| crystal | functional | remark | result |
|---|---|---|---|
| B3 beryllium telluride (110)/cubic cadmium sulfide (110) interface | HSE | this method missed its lab check | conduction-band edge of BeTe above that of CdS 1.63 eV |
| B3 beryllium telluride (110)/tetragonal AlInP2(112) [zincblende (110)] interface, fit 4 | r²SCAN+rVV10 with HSE06 band edges | this method missed its lab check | valence-band edge of BeTe above that of AlInP2 0.28 eV; conduction-band edge of BeTe above that of AlInP2 0.48 eV |
| TiPdGe on H-terminated diamond(111) | r²SCAN | - | interface energy 0.63 J m-2 |
| gold(111) bonded to boron oxide (01−11) (trigonal boria type) | r²SCAN+rVV10 | this method failed a lab check: a work of adhesion's change between two substrates | W_sep 0.34 J m-2; work of adhesion (capped at twice the metal surface energy) 0.34 J m-2; θc 136 degrees |
| Pm-3m Pd3Sn(100) on Pnma NiGe(001) | r²SCAN+rVV10 | - | W_sep 3.28 J m-2; smallest cross-interface atomic separation 2.35 Å; work function of Pd3Sn minus that of NiGe 0.42 eV |
| P-3m1 HfS2(0001) on P4/mbm RbAlF4(100) | r²SCAN+rVV10 with HSE06 band edges | - | valence-band edge of HfS2 above that of RbAlF4 2.94 eV; conduction-band edge of HfS2 above that of RbAlF4 -4.88 eV |
| tantalum(110) bonded to tantalum nitride (10−11) (ε-TaN structure) | r²SCAN+rVV10 | this method failed its lab check | W_sep 4.32 J m-2; work of adhesion (capped at twice the metal surface energy) 4.32 J m-2; θc 59 degrees |
| tetragonal calcium peroxide (001) deposited on orthorhombic perovskite barium titanate (100) | r²SCAN+rVV10 | - | W_sep 0.74 J m-2; smallest cross-interface atomic separation 1.93 Å; interface dipole potential -0.01 eV |
| tetragonal Ti4O5(101) deposited on α-CaF2(111) | r²SCAN+rVV10 | this method failed a lab check: work of separation | W_sep 1.29 J m-2 |
| 3C-Ag(100) deposited on body-centered cubic silver phosphate (110) | r²SCAN+rVV10 | - | smallest cross-interface atomic separation 2.34 Å; interface dipole potential -1.03 eV |
| Al0.5625Ga0.4375As0.9375P0.0625/gallium arsenide interface, pseudomorphic on GaAs(001) | HSE06 with spin–orbit coupling | - | conduction-band edge of GaAs above that of Al0.5625Ga0.4375As0.9375P0.0625 -0.298 eV; valence-band edge of Al0.5625Ga0.4375As0.9375P0.0625 above that of GaAs -0.354 eV; calculated band gap of Al0.5625Ga0.4375As0.9375P0.0625 1.956 eV; calculated band gap of GaAs 1.304 eV |
| hexagonal molybdenum ditelluride (0001) deposited on monoclinic vanadium pentoxide (001) | r²SCAN+rVV10 | - | W_sep 0.35 J m-2; smallest cross-interface atomic separation 3.20 Å; interface dipole potential -2.46 eV |
| cubic strontium telluride (100) covered by hexagonal tantalum diboride (10-12) | r²SCAN+rVV10 with HSE06 band edges | this method failed a lab check: a barrier's change between two metals on one substrate | Schottky barrier height for electrons 0.59 eV; Schottky barrier height for holes 1.61 eV |
| rhombohedral ZnPtF6(01-12) covered by orthorhombic nickel monosilicide (001) | r²SCAN+rVV10 with HSE06 band edges | this method failed a lab check: a barrier's change between two metals on one substrate | Schottky barrier height for electrons 1.15 eV; Schottky barrier height for holes 3.12 eV |
| erbium dihydride/AlGaSb2(110) stack | r²SCAN with HSE06 band edges | this method failed its lab check; 4f levels left out | Schottky barrier height for electrons 0.25 eV; Schottky barrier height for holes 0.60 eV |
| Immm Li2PdO2(011) on 4H SiC(10-10) | r²SCAN+rVV10 with HSE06 band edges | - | valence-band edge of Li2PdO2 above that of SiC -1.09 eV; conduction-band edge of Li2PdO2 above that of SiC -0.99 eV |
| tungsten disilicide/β-Ga2O3(001) stack | r²SCAN | - | interface energy 1.89 J m-2 |
| a-AlLaO3/germanium heterojunction | dielectric-dependent PBE0 | a learned potential made the glass; this method failed its lab check | calculated Eg of the dielectric 6.142 eV |
| tetragonal iron palladium (101) deposited on monoclinic tantalum pentoxide (100) | r²SCAN+rVV10 | this method failed a lab check: work of separation | W_sep 1.30 J m-2 |
| Y2Au/In2AsP(110) stack | r²SCAN | - | interface energy -1.66 J m-2 |
| InGaAs (In fraction 0.875)/InAsP (P fraction 0.1875) interface, pseudomorphic on GaSb(001) | HSE06 with spin–orbit coupling | - | conduction-band edge of InAs0.8125P0.1875 above that of In0.875Ga0.125As 0.094 eV; valence-band edge of In0.875Ga0.125As above that of InAs0.8125P0.1875 0.081 eV; calculated band gap of In0.875Ga0.125As 0.218 eV; calculated band gap of InAs0.8125P0.1875 0.393 eV |
| crystalline MoZrC2/a-Al2O3 interface, with 4.5 O/nm² at the interface | r²SCAN | a learned potential made the glass | vacuum work function of the separated metal slab 4.854 eV |
| D8m pentatungsten trisilicide (100) deposited on tetragonal manganese(II) fluoride (100) | r²SCAN+rVV10 | - | smallest cross-interface atomic separation 2.02 Å; interface dipole potential -0.55 eV |
| hexagonal BaAgSb(0001) deposited on trigonal BaMg2Bi2(0001) | r²SCAN+rVV10 | - | W_sep 1.05 J m-2; smallest cross-interface atomic separation 2.92 Å; interface dipole potential -2.40 eV |
| lanthanum(111) bonded to divanadium carbide (111) (ζ-Fe2N type) | r²SCAN+rVV10 | - | W_sep 2.92 J m-2; work of adhesion (capped at twice the metal surface energy) 1.70 J m-2; θc 0 degrees; interface spacing 1.67 Å |
| orthorhombic KAs(001) deposited on cubic gallium antimonide (110) | r²SCAN+rVV10 | - | W_sep 0.37 J m-2; smallest cross-interface atomic separation 3.39 Å; interface dipole potential -2.10 eV |
| AuPb2/6H-SiC(0001) stack | r²SCAN | - | interface energy 1.61 J m-2 |
| I-42d AgAlTe2(110) on F-43m AlSb(110) | r²SCAN+rVV10 with dielectric-dependent hybrid r²SCAN band edges | not checked against measurements | valence-band edge of AgAlTe2 above that of AlSb -0.57 eV; conduction-band edge of AgAlTe2 above that of AlSb 0.04 eV |
| cubic LiZn(111) deposited on A15 Nb3Au(111) | r²SCAN+rVV10 | - | W_sep 2.80 J m-2; smallest cross-interface atomic separation 2.63 Å; work function of LiZn minus that of Nb3Au -1.01 eV |
| cubic LaMg(110) deposited on cubic zinc sulfide (110) | r²SCAN+rVV10 | - | smallest cross-interface atomic separation 2.86 Å; interface dipole potential -1.16 eV |
| NaCl-type lithium iodide (100)/cubic indium arsenide (100) interface | r²SCAN+rVV10 with HSE06 band edges | - | valence-band edge of LiI above that of InAs -1.70 eV; conduction-band edge of LiI above that of InAs 2.97 eV |
| rhombohedral PdCoO2(01-12) deposited on orthorhombic SrN6(011) | r²SCAN+rVV10 | - | smallest cross-interface atomic separation 1.97 Å; interface dipole potential 0.23 eV |